PbVS3 (Cmc2_1), lattice parameters set to BaVS3 values by HSE06 hybrid DFT → maximum atom-resolved spin moment 1.184 Bohr magnetons
Cd4SeSPo2 (Ama2) by HSE06 hybrid DFT → formation enthalpy -0.56 eV per atom